First-principles data

HSE06 predicts that Ca2Se4SrY (space group P2/m) has a density of states within about 0.4 eV of the Fermi level of 0.243 states/eV per atom.
BEEF-vdW gives a neutral missing In atom (v_In) (site 1 of 2) in Ag15In4Sn (space group P4/mmm) (40-atom simulation cell) a density of states within about 0.4 eV of the Fermi level of 0.305 states/eV per atom.
PBEsol gives the (10-10) surface of Ta2Co3Sn (space group P63/mmc) (8.6 Å film) a surface energy of 3.02 J/m².
r²SCAN predicts that AsIn4S4Sb3Sn4 (space group R3m) has a volume of 30.0 Å³ per atom.
PBEsol gives 3R-AgNiO2 (space group R-3m) (remark: doubtful: it relaxed to a cell whose proportions differ from the given one's by over 8%) a calculated band gap of 0.00 eV.
rev-vdW-DF2 gives a two-dimensional crystal of H2HfSe (space group R-3m) (number of layers: 3) a mean electron mass of 0.60 electron masses.
optB88-vdW predicts that a neutral missing Se atom (v_Se) (site 4 of 4) in Se8TaTiZr2 (space group C2/m) (24-atom simulation cell, with respect to the elemental phases) (remark: doubtful: it includes the strain energy of another functional's geometry) has a defect formation energy of 3.35 eV.
vdW-DF3-opt2 predicts that ordered Mg0.5Cd0.5SnO3 (space group R3) has a mean electron mass of 0.22 electron masses.
PBEsol gives Bi substituting for Sb (next to 2 Y and 4 Zr) in Y2ZrSb3 (space group I4/mmm) (1 in 15) a substitution energy of 0.48 eV.
MACE-MPA-0 (machine-learned potential) gives Ga substituting for Hg (3-fold site) in Cs2Hg3Sn2S8 (space group P-1) (1 in 6) a substitution energy of -1.47 eV.
PBEsol predicts that a (11-20)-oriented Co2La6Rh surface (space group P-31m) (3.5 Å thick film) has a work function of 2.82 eV.
DD-r2SCANH gives strontium dialuminate (SrAl4O7) (space group C2/c) a calculated widest gap near the Fermi level of 7.738 eV and a calculated gap between filled and empty levels of 7.738 eV. In the lab, SrAl4O7 (C2/c) shows an optical gap of 5.11 eV (powder, doped with 15% Dy3+, combustion synthesis, UV absorption).
mBEEF predicts that Ca2MgPd2 (space group Immm) (remark: doubtful: it includes the strain energy of another functional's geometry) has an energy of formation of -0.72 eV per atom.
PBEsol gives a neutral V vacancy in TiVO4 (space group Pmc21) (24-atom cell) a density of states within about 0.4 eV of the Fermi level of 0.072 states/eV per atom, a spin polarisation near the Fermi level of -32.09 %, a net spin moment of the cell of 1 μB and a largest spin moment on one atom of 0.548 μB.
r²SCAN gives a (101)-oriented Cs2I4Te surface (space group I4/mmm) (12.9 Å thick film) an electron affinity of 3.28 eV.
rMS-RPBEl gives a (11-20)-oriented AgCdNaSe2 surface (space group P3m1) (4.3 Å thick film) an ionization potential of 4.50 eV.
BEEF-vdW predicts that a Cl-on-S substitution (Cl_S) (4-fold site) in S8Zr5 (space group R-3m) (site fraction 1/32) (remark: doubtful: the cells may differ in a second way, such as a distortion that only some of them made, so their differences needn't come from the stated change) has a density of states within about 0.4 eV of the Fermi level of 0.384 states/eV per atom.
HSE06 predicts that neutral N in an interstitial position (N_i) in ordered PdGa0.25Al0.75 (space group R3) (32-atom simulation cell, with respect to the elemental phases) (remark: doubtful: it includes the strain energy of another functional's geometry) has a defect formation energy of 2.37 eV.
LDA (VWN) predicts that a Nb-on-vanadium substitution (Nb_V) (site 2 of 2) in MoRh5V4 (space group P4/mmm) (25% Nb doping) has a density of states within about 0.4 eV of the Fermi level of 0.985 states/eV per atom.
vdW-DF2 predicts that Ir3La2Ru (space group P6_3/mmc) has a density of states within about 0.4 eV of the Fermi level of 0.789 states/eV per atom.
optPBE-vdW gives the (100) surface of orthorhombic LuFeO3 (space group Pnma) (11.0 Å film) a calculated band gap of 0.00 eV. Experimentally, bulk LuFeO3 (orthorhombic perovskite, Pnma) has an optical gap of 2.06 eV (powder, direct-transition Tauc fit, UV-vis absorbance).
HSE06 gives a S-on-C substitution (S_C) (next to 6 Ti) in C2N2NbTi3 (space group R3m) (site fraction 1/8) a density of states within about 0.4 eV of the Fermi level of 0.263 states/eV per atom.
WC gives neutral Li in an interstitial position (Li_i) in I6MnSbTl (space group P312) (27-atom simulation cell, with respect to the elemental phases) (remark: doubtful: it includes the strain energy of another functional's geometry) a defect formation energy of -0.89 eV.
rev-vdW-DF2 gives a two-dimensional crystal of BiS3Sb (space group C2/m) (number of layers: 2) a cleavage energy of 0.29 J/m².
HSE06+D3(BJ) gives a Sb-on-Se substitution (Sb_Se) (site 6 of 7) in ordered HfSe1.75Te0.25 (space group P3m1) (site fraction 1/21) (remark: doubtful: it includes the strain energy of another functional's geometry) a substitution energy of 3.09 eV.
r²SCAN gives a neutral missing P atom (v_P) (site 6 of 7) in ordered Ga0.875Al0.125P0.875As0.125 (space group Cm) (32-atom simulation cell, with respect to the elemental phases) a defect formation energy of 3.65 eV.
HSE06 predicts that a neutral missing Te atom (v_Te) (5-fold site) in plutonium ditelluride (PuTe2) (space group P4/nmm) (24-atom simulation cell) has a density of states within about 0.4 eV of the Fermi level of 0.333 states/eV per atom, a spin polarisation near the Fermi level of 66.88 %, a net spin moment of the cell of 41.57 μB and a largest spin moment on one atom of 5.001 μB.
HSE06 predicts that a neutral missing N atom (v_N) (next to 2 Al, 2 In and 2 Sc) in ordered Sc0.5In0.25Al0.25N (space group Cmmm) (48-atom simulation cell) has a calculated widest gap near the Fermi level of 1.566 eV and a calculated gap between filled and empty levels of 0.000 eV.
PBEsol gives a (11-20)-oriented Ca5Pb3Zn surface (space group P6_3/mcm) (9.4 Å thick film) a work function of 3.38 eV.
r2SCAN+D4 gives the (100) surface of Ag2InGaSe2Te2 (space group C2) (15.6 Å film) a calculated smallest direct gap of 0.554 eV.
PBEsol gives a Zn-on-Fe substitution (Zn_Fe) in FePt5 (space group P-62m) (site fraction 1/6) a density of states within about 0.4 eV of the Fermi level of 1.122 states/eV per atom, a spin polarisation near the Fermi level of -4.65 %, a net spin moment of the cell of 24.41 μB and a largest spin moment on one atom of 3.280 μB.
r2SCAN+SOC predicts that a Pb-on-Ge substitution (Pb_Ge) in GeLaPtSi (space group P2_1/m) (site fraction 1/8) has a substitution energy of 0.90 eV.